Compound, Space group, Method, Real dielectric function ε_1(633 nm), Im(ε) at 633 nm
AgAl3 intermetallic, P2/c, r2SCAN, -28, 27
Ca2NiRh3Ga4 intermetallic, P-4m2, r2SCAN, -10, 16
CaPtAg intermetallic, Cmcm, r2SCAN, -4.1, 15
lanthanum scandium indium oxide (La2ScInO), P4/mmm, r2SCAN, -0.85, 17